Within PET-MAD-S 1.6+D3(BJ) (machine-learned potential), SrBi2O4 (C2/m) is found to have a lowest optical-branch frequency at the BZ center (negative for an imaginary mode) of 36.83 1/cm. V4GaSnC2 (#187) was studied in PET-MAD-S 1.6 (machine-learned potential), where its lowest optical-branch frequency at the BZ center (negative for an imaginary mode) equals 88.62 1/cm. Within r²SCAN+D3(BJ), GaBr2I (#2) (under 4 GPa) is found to have a lowest optical-branch frequency at the BZ center (negative for an imaginary mode) of 43.85 1/cm. Co2Al2Si (#164) (+2% strain applied along the [0001] axis) was studied in DFT (PBEsol), where its lowest optical-branch frequency at the BZ center (negative for an imaginary mode) equals 223.9 1/cm. Within DFT (PBEsol), GaGe3C3N (#6) (cell parameters taken from GaSi3C3N) is found to have a lowest optical-branch frequency at the BZ center (negative for an imaginary mode) of 138.9 1/cm, a mean high-frequency relative permittivity of 6.953 and a directionally averaged long-wavelength refractive index of 2.637. PSeCl (R3m) was studied in PET-OMAD-S+D3(BJ) (machine-learned potential), where its lowest optical-branch frequency at the BZ center (negative for an imaginary mode) equals 123.7 1/cm. Within DFT (PBEsol), CsRbPtH2 (R3m) is found to have a lowest optical-branch frequency at the BZ center (negative for an imaginary mode) of 53.80 1/cm, a mean high-frequency relative permittivity of 3.457, a directionally averaged long-wavelength refractive index of 1.859 and a signed birefringence (nε − nω) of -0.088. CdSnSiO5 (#15) was studied in r2SCAN meta-GGA, where its lowest optical-branch frequency at the BZ center (negative for an imaginary mode) equals 12.97 1/cm, its mean high-frequency relative permittivity equals 3.478 and its directionally averaged long-wavelength refractive index equals 1.865. Within DFT (PBEsol), W6IrAl (#200) is found to have a lowest optical-branch frequency at the BZ center (negative for an imaginary mode) of 108.3 1/cm, an electron-phonon coupling parameter of 0.729 and a conduction-electron mean free path at 300 K of 2.701 nm. Within r2SCAN meta-GGA, Al3As2Sb (#44) is found to have a lowest optical-branch frequency at the BZ center (negative for an imaginary mode) of 81.57 1/cm. chalcopyrite CuInTe2 was studied in PET-OMAD-S (machine-learned potential), where its lowest optical-branch frequency at the BZ center (negative for an imaginary mode) equals 46.22 1/cm. ScRh3B2 (#191) (+1.5% [0001]/[1-100] shear strain) was studied in r2SCAN meta-GGA, where its lowest optical-branch frequency at the BZ center (negative for an imaginary mode) equals -25.54 1/cm. La2GaTe (#63) was studied in DFT (PBEsol), where its lowest optical-branch frequency at the BZ center (negative for an imaginary mode) equals 34.18 1/cm. GdHAt2 (#194) was studied in rVV10, where its lowest optical-branch frequency at the BZ center (negative for an imaginary mode) equals 13.26 1/cm. Within r2SCAN meta-GGA, In3BSbPAs2 (Cm) is found to have a lowest optical-branch frequency at the BZ center (negative for an imaginary mode) of 30.94 1/cm. Within DFT (PBEsol), RuNi2Cu (#187) is found to have a lowest optical-branch frequency at the BZ center (negative for an imaginary mode) of 99.27 1/cm, an e-ph resistivity at 300 K (I ∥ ab) of 9.170 μΩ-cm, a c-axis resistivity due to electron-phonon scattering at 300 K of 9.017 μΩ-cm, an electron-phonon coupling parameter of 0.267 and a conduction-electron mean free path at 300 K of 7.920 nm. Within r2SCAN meta-GGA, BeHgZnS3 (Imm2) (-1.5% biaxial strain in the (100) plane) is found to have a lowest optical-branch frequency at the BZ center (negative for an imaginary mode) of 32.60 1/cm, a mean high-frequency relative permittivity of 6.243 and a directionally averaged long-wavelength refractive index of 2.498. Within PET-OMat-S (machine-learned potential), AlB3P2As2 (#156) (+2% (0001) biaxial strain) is found to have a lowest optical-branch frequency at the BZ center (negative for an imaginary mode) of 68.86 1/cm. Ag3LuBr6 (R3) was studied in r2SCAN meta-GGA, where its lowest optical-branch frequency at the BZ center (negative for an imaginary mode) equals 32.71 1/cm, its mean high-frequency relative permittivity equals 4.209, its directionally averaged long-wavelength refractive index equals 2.052 and its signed birefringence (nε − nω) equals -0.004. Within DFT-LDA, Ca4As2ClI (R-3m) is found to have a lowest optical-branch frequency at the BZ center (negative for an imaginary mode) of 49.26 1/cm. Within r²SCAN+D4, RbO2Cl (Cmcm) (+1.8% shear strain between [001] and [100]) is found to have a lowest optical-branch frequency at the BZ center (negative for an imaginary mode) of 26.11 1/cm, a mean high-frequency relative permittivity of 2.485 and a directionally averaged long-wavelength refractive index of 1.576. ordered Hf0.5Ti0.5Al (#123) was studied in DFT (PBEsol), where its lowest optical-branch frequency at the BZ center (negative for an imaginary mode) equals 210.4 1/cm, its e-ph resistivity at 300 K (I ∥ ab) equals 20.04 μΩ-cm, its c-axis resistivity due to electron-phonon scattering at 300 K equals 33.93 μΩ-cm, its electron-phonon coupling parameter equals 0.522 and its conduction-electron mean free path at 300 K equals 4.494 nm. Ti6PdSb (#200) was studied in DFT (PBEsol), where its lowest optical-branch frequency at the BZ center (negative for an imaginary mode) equals 122.7 1/cm, its electron-phonon coupling parameter equals 0.473 and its conduction-electron mean free path at 300 K equals 3.060 nm. Within PET-OMat-S (machine-learned potential), TaV2SiC4 (P3m1) (at 4.5 GPa) is found to have a lowest optical-branch frequency at the BZ center (negative for an imaginary mode) of 58.93 1/cm. beta-V2O5 (-1.2% (001) biaxial strain) was studied in rVV10, where its lowest optical-branch frequency at the BZ center (negative for an imaginary mode) equals 90.00 1/cm. BaCa3CdTe5 (Cm) was studied in PET-OMAD-S+D3(BJ) (machine-learned potential), where its lowest optical-branch frequency at the BZ center (negative for an imaginary mode) equals 46.78 1/cm. Within HSE06 hybrid DFT, VMo2W3 (#123) (cell parameters taken from VNb2W3) is found to have a lowest optical-branch frequency at the BZ center (negative for an imaginary mode) of 83.00 1/cm. Within DFT (PBEsol), Hf6MoWCo4 (#139) is found to have a lowest optical-branch frequency at the BZ center (negative for an imaginary mode) of 57.99 1/cm. Al2Te5 (#36) was studied in rVV10, where its lowest optical-branch frequency at the BZ center (negative for an imaginary mode) equals 19.11 1/cm. Within PET-OMAD-S (machine-learned potential), Cu2Al2SeS3 (C2) (-1% uniaxial strain along [010]) is found to have a lowest optical-branch frequency at the BZ center (negative for an imaginary mode) of 65.56 1/cm. RbCrS2 (R3m) (+2% biaxial strain in the (10-10) plane) was studied in DFT (PBEsol), where its lowest optical-branch frequency at the BZ center (negative for an imaginary mode) equals 77.65 1/cm. CdLa3O (#221) (-1% strain applied along the [110] axis) was studied in PET-MAD-S 1.6 (machine-learned potential), where its lowest optical-branch frequency at the BZ center (negative for an imaginary mode) equals 58.38 1/cm.